First-principles data

Task: estimate the RPBE//rev-vdW-DF2 result for Cu(dmap)2 adsorbed on Al-terminated θ-CuAl2(001) precovered with 2.7 C2H5 per nm² (1.83 nm² cell, dmap: 1-dimethylamino-2-propoxide) (remark: the same calculation in rev-vdW-DF2 missed its lab check on clean surfaces; the surface itself rearranges; an adsorbed state may be short-lived).
Answer: ΔE_ads (negative for stable adsorption) -1.60 eV

Q: What does ωB97M-V//r²SCAN+rVV10 give for SF₆ on hydroxylated monoclinic HfO₂(001) with 7.6 bridging OH per nm² (molecular adsorption, coverage 0.95 nm⁻²) (remark: not checked against measurements)?
A: The binding energy to the surface (negative if bound) is -0.36 eV.

Task: estimate the optB88-vdW//rev-vdW-DF2 result for Ru(EtCp)2 adsorbed on Al-terminated RuAl(100) precovered with 2.5 CH3 per nm² (supercell area of 1.61 nm²) (remark: the same calculation in rev-vdW-DF2 missed its lab check on clean surfaces).
Answer: ΔE_ads (negative for stable adsorption) -1.24 eV and adsorption energy relative to that on the clean surface (positive = destabilized) -0.36 eV

Q: What does optB88-vdW//rev-vdW-DF2 give for atomic I coadsorbed with a pre-existing F adlayer (14.8 atoms nm⁻²) on Si-terminated Mo₃Si(110) (supercell area of 1.35 nm²) (remark: the same calculation in rev-vdW-DF2 missed its lab check on clean surfaces; the surface itself rearranges; the layer has a lower arrangement that the search missed; may include a further rebuilding of the surface)?
A: The ΔE_ads (negative for stable adsorption) is -2.19 eV.

Task: estimate the ωB97M-V//r²SCAN+rVV10 result for NF₃ on bare tetragonal rutile SnO₂(110) (molecular adsorption, coverage 0.78 nm⁻²) (remark: not checked against measurements; depends on the slab's thickness; at best metastable, as a reacted form is lower in r2SCAN+rVV10).
Answer: binding energy to the surface (negative if bound) -0.58 eV

Q: What does RPBE//rev-vdW-DF2 give for N₂O* on Ir(111) at an EtCp precoverage of 1.9 nm⁻² (supercell area of 1.61 nm²) (remark: the same calculation in rev-vdW-DF2 missed its lab check on clean surfaces)?
A: The ΔE_ads (negative for stable adsorption) is 0.18 eV.

Task: estimate the HSE06-D3//r²SCAN+rVV10 result for CoCp2 adsorbed on a free monolayer of WSe2 (molecular adsorption, coverage 0.66 nm⁻²) (remark: not checked against measurements; the gap nearly closes, so it's sensitive to the cell and method).
Answer: binding energy to the surface (negative if bound) -0.69 eV

Task: estimate the rev-vdW-DF2 result for the O-precovered Mo(110) slab (9.1 O atoms/nm²) with adsorbed Mo(acac)3 (1.75 nm² cell, acac: acetylacetonate) (remark: this method missed its lab check on clean surfaces).
Answer: ΔE_ads (negative for stable adsorption) -4.54 eV and adsorption energy relative to that on the clean surface (positive = destabilized) 2.29 eV

Task: estimate the optB88-vdW//rev-vdW-DF2 result for N₂H₄(ads) on Ru(0001) at a preadsorbed hfac coverage of 1.3 nm⁻² (1.59 nm² cell, hfac: hexafluoroacetylacetonate) (remark: the same calculation in rev-vdW-DF2 missed its lab check on clean surfaces).
Answer: ΔE_ads (negative for stable adsorption) -2.46 eV

Q: What does RPBE-D3//r²SCAN+rVV10 give for AlEt3 adsorbed on Si(111), with one Cl on each top Si atom (coverage 0.87 per nm², intact) (remark: not checked against measurements; counts from the monomer, though the vapour can be largely dimers)?
A: The binding energy to the surface (negative if bound) is -0.47 eV.

Q: What does RPBE//rev-vdW-DF2 give for CH3 adsorbed on Si-terminated C54-TiSi2(111) precovered with 3.9 (Cp) per nm² (supercell area of 1.82 nm²) (remark: the same calculation in rev-vdW-DF2 missed its lab check on clean surfaces; the layer has a lower arrangement that the search missed)?
A: The ΔE_ads (negative for stable adsorption) is -1.40 eV.

Q: What does ωB97M-V//r²SCAN+rVV10 give for aniline adsorbed on bare α-Al2O3(1-102) (molecular adsorption, coverage 0.82 nm⁻²)?
A: The binding energy to the surface (negative if bound) is -2.08 eV.

Q: What does RPBE-D3//r²SCAN+rVV10 give for SiH₂Cl₂ on hydroxylated monoclinic ZrO₂(001) with 7.5 bridging OH per nm² (molecular adsorption, coverage 0.93 nm⁻²) (remark: not checked against measurements; partly dissociated, with a bond stretched by over 18%)?
A: The binding energy to the surface (negative if bound) is -1.37 eV.

Q: What does r²SCAN+rVV10 give for Sn(NMe2)4 adsorbed on θ-TaN(0001), with a full layer of NH in the places of the next N (molecular adsorption, coverage 1.12 nm⁻²) (remark: not checked against measurements; an idealized termination)?
A: The binding energy to the surface (negative if bound) is -0.93 eV.

Task: estimate the rev-vdW-DF2 result for AlH(CH₃)₂ on the Al/Ir-terminated (110) surface of IrAl at an initial CH₃ coverage of 7.8 nm⁻² (supercell area of 1.02 nm²) (remark: this method missed its lab check on clean surfaces; an adsorbed state may be short-lived).
Answer: ΔE_ads (negative for stable adsorption) -0.53 eV

Task: estimate the r²SCAN+rVV10 result for iPrOH adsorbed on bare In0.5Ga0.5As(110) (molecular adsorption, coverage 0.69 nm⁻²) (remark: this method missed its lab check; the alloy is an ordered stand-in).
Answer: binding energy to the surface (negative if bound) -1.14 eV